Calculated properties

B_i near the SiO2/Si3N4 interface, 1.1 Å into the amorphous Si3N4 from interface 2, bonded to 1 N + 2 O at charge +3, bonded to 1 N + 1 O + 1 Si at charge -1 by HSE06 hybrid DFT (remark: one site in one model; a metastable level; the glass itself may hold the carrier; includes a wider rearrangement of the stack; its rebonding leaves an atom further out short of a bond; the defect moves or rebonds away from this site; this method missed its lab check; includes rebonding) => vertical CTL (+2 → +1) referenced to the VBM of a-Si3N4 3.07 eV, Franck-Condon relaxation energy in charge state +1 after the vertical transition from +2 2.49 eV, configuration coordinate displacement ΔQ for the +2/+1 transition 15.9 amu^½ Å